Calculated properties

missing O atom with 2 H atoms added, near the boundary of amorphous Al2O3 on amorphous InGa3Zn2O8, 4.9 Å into the a-InGa3Zn2O8 from interface 1 / r²SCAN (remark: one site in one model; one charge is only metastable; the glass itself may hold the carrier; the passivant doesn't stay bonded at the defect; includes a wider rearrangement of the stack; an unsure charge correction; the same calculation in HSE06 missed its lab check) / +3/+2 CTL referenced to the VBM of amorphous InGa3Zn2O8 1.93 eV
an O vacancy with added NH near the interface of amorphous HfO2 on amorphous InGa3Zn2O8, 0.7 Å into the amorphous InGa3Zn2O8 from interface 1 / HISS (remark: one site in one model; a metastable level in HSE06; the passivant doesn't stay bonded at the defect; the same calculation in HSE06 missed its lab check) / +1/0 CTL referenced to the VBM of amorphous InGa3Zn2O8 2.08 eV